Crystal & Space group & Case & Functional & Remark & Result \\
\hline
Cu$_{2}$La$_{2}$O$_{5}$ & Pbam, #55 & -1.6% equibiaxial strain in (100) & r2SCAN & - & near-Fermi-level density of states (DOS, window half-width ≈ 0.4 eV) 0.241 states/eV per atom; E(ε) − E(0) 4.035 meV per atom; mean in-plane stress σ$_{∥}$ (positive = tensile) -3.156 GPa \\
La$_{3}$Ni$_{2}$S$_{6}$ & I4/mmm, #139 & +1.2% equibiaxial strain in (001) & r2SCAN+rVV10+SOC & - & near-Fermi-level density of states (DOS, window half-width ≈ 0.4 eV) 0.470 states/eV per atom; E(ε) − E(0) 3.734 meV per atom; mean in-plane stress σ$_{∥}$ (positive = tensile) 2.160 GPa \\
CoNi$_{6}$Si$_{7}$ & P4/mmm, #123 & -1.5% equibiaxial strain in (100) & HSE06 & - & near-Fermi-level density of states (DOS, window half-width ≈ 0.4 eV) 0.214 states/eV per atom; mean in-plane stress σ$_{∥}$ (positive = tensile) -0.441 GPa \\
MnFeCo6 & Pmmm & - & r2SCAN & - & near-Fermi-level density of states (DOS, window half-width ≈ 0.4 eV) 0.779 states/eV per atom; DOS spin polarization near E$_{F}$ -65.28 %; largest on-site spin moment 3.552 μ_B \\
SSe$_{5}$Sn$_{5}$Te$_{4}$ & P3m1, #156 & - & r2SCAN+D3(BJ) & - & near-Fermi-level density of states (DOS, window half-width ≈ 0.4 eV) 0.233 states/eV per atom \\
Al$_{3}$Ni$_{5}$ & P3m1, #156 & non-spin-polarized & optPBE-vdW & - & near-Fermi-level density of states (DOS, window half-width ≈ 0.4 eV) 1.306 states/eV per atom; relative energy E$_{rel}$ (FM-initialized state taken as zero) 13.86 meV per Ni atom \\
BiInPd$_{4}$Sb$_{2}$ & Cm, #8 & ordered Cm structure & r2SCAN & - & near-Fermi-level density of states (DOS, window half-width ≈ 0.4 eV) 0.431 states/eV per atom; energy difference ΔE with respect to the Imm2 ordered configuration -7.075 meV per atom \\
K2NiF4-type CrO$_{4}$Sr$_{2}$ & - & parallel spin configuration & BLYP & - & near-Fermi-level density of states (DOS, window half-width ≈ 0.4 eV) 0.347 states/eV per atom; DOS spin polarization near E$_{F}$ 92.00 %; largest on-site spin moment 1.784 μ_B \\
Ti2WMoCo8 & P3m1 & +1.8% shear strain between [0001] and [1-100] & r2SCAN & doubtful & near-Fermi-level density of states (DOS, window half-width ≈ 0.4 eV) 1.089 states/eV per atom; DOS spin polarization near E$_{F}$ -35.17 %; largest on-site spin moment 1.777 μ_B; E(ε) − E(0) 0.820 meV per atom; tangential stress 1.152 GPa \\
CoGe$_{2}$Ir$_{2}$PtSi$_{6}$ & Pm, #6 & -1% equibiaxial strain in (001) & r2SCAN & - & near-Fermi-level density of states (DOS, window half-width ≈ 0.4 eV) 0.266 states/eV per atom; E(ε) − E(0) 1.511 meV per atom; mean in-plane stress σ$_{∥}$ (positive = tensile) -1.280 GPa \\
Zr2VAl3 & R-3m & spins ferromagnetic & WC & - & near-Fermi-level density of states (DOS, window half-width ≈ 0.4 eV) 0.906 states/eV per atom; DOS spin polarization near E$_{F}$ -0.45 %; largest on-site spin moment 0.135 μ_B \\
Pt4SiGe & Pmn21 & - & TASK & - & near-Fermi-level density of states (DOS, window half-width ≈ 0.4 eV) 0.169 states/eV per atom \\